When the (11-20) surface of Li2MgSnGe2 (R3m) (9.0 Å film) is calculated with PBE, the mean NN distance is 2.703 Å, the slab thickness d between the centres of the outermost atoms is 7.466 Å and the shortest interatomic distance is 2.637 Å. We ran rev-vdW-DF2 on a sheet of CoTe2 (P-3m1) (3 layers) and found that its mean NN distance is 2.538 Å, its separation of the outermost nuclei along the surface normal is 13.90 Å and its mean interlayer d-spacing is 5.567 Å.